Calculated properties

compound & space group & system & functional & static k value \\
\hline
RbLiGeF6 & P312 & +2.4% shear strain between [0001] and [1-100] & r2SCAN & 4.8 \\